First-principles data

DFT-LDA gives InGaO3 [R3c] (-0.8% biaxial strain in the (11-20) plane) an energy relative to the unstrained cell of 1.305 meV/atom and a mean in-plane stress, positive in tension of -2.441 GPa.
PET-OMat-S (machine-learned potential) gives TaMoCo4Ni2 [Amm2, orthorhombic] (-0.8% biaxial strain parallel to (010)) an energy relative to the unstrained cell of 1.970 meV/atom and a mean in-plane stress, positive in tension of -3.376 GPa.
MACE-MPA-0 (machine-learned potential) predicts that M'-type YTaO4 (+0.8% biaxial strain parallel to (001)) has an energy relative to the unstrained cell of 1.043 meV/atom and a mean in-plane stress, positive in tension of 1.602 GPa.
PET-OMAD-S (machine-learned potential) predicts that TiHfCN [P4/mmm, tetragonal] (under uniaxial strain of -0.8% in the [001] direction) has an energy relative to the unstrained cell of 1.217 meV/atom and a uniaxial stress, positive in tension of -4.641 GPa.
PET-OMat-S+D3(BJ) (machine-learned potential) gives LiAuS [Fddd] (+2% biaxial strain in the (100) plane) an energy relative to the unstrained cell of 3.660 meV/atom and a mean in-plane stress, positive in tension of 1.369 GPa.
PBE+D3(BJ) gives BiSbSeTe2 [R3m, rhombohedral] (+1.5% biaxial strain parallel to (0001)) an energy relative to the unstrained cell of 2.900 meV/atom and a mean in-plane stress, positive in tension of 1.025 GPa.
CHGNet 0.3.0+D3(BJ) (machine-learned potential) gives wurtzite AlSb (under biaxial strain of +2.25% in the (0001) plane, other dimensions fixed) an energy relative to the unstrained cell of 9.115 meV/atom and a mean in-plane stress, positive in tension of 2.180 GPa.
GGA-PBEsol gives β-Si3N4 [P63/m] (+2% uniaxial strain along [0001]) an energy relative to the unstrained cell of 6.156 meV/atom and a uniaxial stress, positive in tension of 9.358 GPa.